First-principles data

[r²SCAN+rVV10] Ba2NdAlO5 (P2_1), (10-1) facet (remark: 4f levels left out): ionisation energy = 5.3 eV
[r²SCAN+rVV10] AgHg2GaTe4 (I-42m), (001) facet: ionisation energy = 5.2 eV
[r²SCAN+rVV10] Cu2HgSnTe2Se2 (C2), (100) surface: ionisation energy = 4.9 eV
[DFT (r2SCAN)] Ca2AuTaO6 (P2_1/m), (12-1) facet: ionisation energy = 6.7 eV
[r²SCAN+rVV10] Cs2NaBiBr6 (Fm-3m), (110) facet: ionisation energy = 6.4 eV
[DFT (r2SCAN)] alpha-Sr2V2O7 (P-1), (010) surface: ionisation energy = 7.4 eV
[r²SCAN+rVV10] AgMg2InS4 (Cm), (010) facet: ionisation energy = 5.8 eV
[r²SCAN+U] Cr2P4O13 (chromium(III) tetraphosphate) (P2_1/c), (11-1) facet: ionisation energy = 6.7 eV
[DFT (r2SCAN)] Sm3CuGeS7 (P6_3), (10-10) facet (remark: 4f levels left out): ionisation energy = 5.8 eV
[DFT (r2SCAN)] CaFe2O4 (calcium ferrite) (Cmcm), (130) facet: ionisation energy = 4.4 eV
[DFT (r2SCAN)] GaSiO3 (P-31m), (11-20) facet: ionisation energy = 6.3 eV
[r²SCAN+rVV10] MgZn3Se4 (I-42m), (102) surface: ionisation energy = 6.1 eV